We ran r2SCAN+U, with Eu²⁺ and U = 5 eV on Eu2AtF3 (space group P-3m1) and found that its r2SCAN+U energy of the lowest unoccupied 4f state is 11.5 eV and its highest filled 4f level in r2SCAN+U is 0.7 eV.
When SrEu(CO3)2 (space group R-3) is calculated with r2SCAN+U, with Eu²⁺ and U = 5 eV, the r2SCAN+U energy of the lowest unoccupied 4f state is 12.7 eV and the highest filled 4f level in r2SCAN+U is 2.1 eV.